Calculated properties

Within PBEsol, ordered MoSi0.5Ge0.5 (Cmmm) is found to have a bulk modulus B of 200 GPa.

Cs2 Te5 (C2/m) was studied in PBEsol, where its bulk modulus B equals 18 GPa.

Within PBEsol, Ag1 Cu1 Hg1 S4 Sn1 (I-4) is found to have a bulk modulus B of 68 GPa.

Within PET-OMat-S+D3(BJ) (machine-learned potential), TiSeHI (R3m) is found to have a bulk modulus B of 55 GPa.

Within PBEsol, Y4Se3S (Pm-3m) is found to have a bulk modulus B of 91 GPa.

SrZnOTe (Cmc21) was studied in MACE-MPA-0+D3(BJ) (machine-learned potential), where its bulk modulus B equals 51 GPa.

Within PBEsol, Hf6VMoSi4 (C2/m) is found to have a bulk modulus B of 154 GPa.

Al1 Ga4 In2 N7 (Imm2) was studied in PBEsol, where its bulk modulus B equals 172 GPa.

Ge3 P4 (P-43m) was studied in PBEsol, where its bulk modulus B equals 60 GPa.

Within PET-OMat-S (machine-learned potential), Hf1 Mg4 O8 Sn1 (F-43m) is found to have a bulk modulus B of 149 GPa.

Al1 Au1 Cu1 Ga1 (Cmme) was studied in PBEsol, where its bulk modulus B equals 103 GPa.

Within PBEsol, TaCoAl5 (P4/mmm) is found to have a bulk modulus B of 134 GPa.

Within BEEF-vdW, Al2 Ba1 Hg2 Sc1 (P-3m1) is found to have a bulk modulus B of 49 GPa.

Within PET-MAD-S 1.6 (machine-learned potential), Ge1 Ru1 V1 (P-6m2) is found to have a bulk modulus B of 196 GPa.

Within PET-OMat-S (machine-learned potential), C1 N3 Ti4 (I4/mmm) is found to have a bulk modulus B of 262 GPa.

Within PBEsol, ordered InP0.6As0.2Sb0.2 (R3m) is found to have a bulk modulus B of 58 GPa.

RuNi2Al3 (P4/mmm) was studied in r2SCAN, where its bulk modulus B equals 187 GPa.

Within PET-MAD-S 1.6 (machine-learned potential), Zr3ScV4Ge4 (I4mm) is found to have a bulk modulus B of 129 GPa.

Rb2CaPbO4 (P2/m) was studied in PBEsol, where its bulk modulus B equals 74 GPa.

Ga1 N6 Sc5 (Pmmm) was studied in r2SCAN, where its bulk modulus B equals 214 GPa.

Within MACE-MPA-0 (machine-learned potential), C2 V1 Zr1 (P6_3/mmc) (remark: doubtful: it relaxed to a cell whose proportions differ from the given one's by over 8%) is found to have a bulk modulus B of 283 GPa.

ordered CsNa1.5Li0.5Sb0.5As0.5 (Pm) was studied in LDA, where its bulk modulus B equals 16 GPa.

At4 Cl3 F1 Sr4 (I-42m) was studied in PET-MAD-S 1.6+D3(BJ) (machine-learned potential), where its bulk modulus B equals 27 GPa.

Within PBEsol, HfCu (P4/nmm) is found to have a bulk modulus B of 139 GPa.

Within rVV10, In1 Sn1 Te1 (R-3m) is found to have a bulk modulus B of 27 GPa.

Within PET-OMat-S (machine-learned potential), Pt2 Ru1 V1 (P4/mmm) is found to have a bulk modulus B of 252 GPa.

Within SevenNet-l3i5 (machine-learned potential), Bi1 Lu2 O8 Sb1 (C2) is found to have a bulk modulus B of 132 GPa.

Within PBEsol, half-Heusler ZrPdGe (F-43m) is found to have a bulk modulus B of 145 GPa.

Rb2K3LiO2Te (Pmm2) was studied in SevenNet-0 (machine-learned potential), where its bulk modulus B equals 20 GPa.

Within PBEsol, N5 Nb2 V1 Zr2 (P3m1) is found to have a bulk modulus B of 291 GPa.

Within PET-OMAD-S (machine-learned potential), O8 Rb3 Ta1 (I-42m) is found to have a bulk modulus B of 33 GPa.

Au1 Cu3 Sb4 Sn4 (P-43m) was studied in PBEsol, where its bulk modulus B equals 75 GPa.